Calculated properties

formula	space group	method	bulk modulus [GPa]	lab value
Ti$_2$CN	P4/mmm	GFN1-xTB (tight binding)	257	-
ZrSn3Se8	P-3m1	PET-OMat-S+D3(BJ) (machine-learned potential)	36	-
ordered Mg$_{0.5}$Zn$_{0.5}$Cl$_2$	P2/m	PBE+D3(BJ)	24	-
Be$_2$Cd$_2$HgTe$_5$	R3m	PET-OMAD-S (machine-learned potential)	45	-
Mg$_4$SnSiGe$_2$O$_{12}$	P1	rigid-ion Morse (force field)	125	-
RbKTc$_2$O$_8$	I$\bar{4}$	PBEsol	21	-
Cd$_4$TeSe$_2$S	P$\bar{4}$2m	SevenNet-l3i5 (machine-learned potential)	44	-
PdNi	C2/m	MACE-MPA-0 (machine-learned potential)	168	-
Ni$_2$InSb	Pmn2$_1$	SevenNet-0 (machine-learned potential)	107	-
La2ScAlO6	R-3	MACE-MPA-0 (machine-learned potential)	174	-
HgTe	F-43m	PBE	34	bulk modulus 43 GPa (zincblende)
ordered Al$_{0.5}$Ga$_{0.5}$Sb	P$\bar{4}$m2	PET-OMAD-S (machine-learned potential)	48	-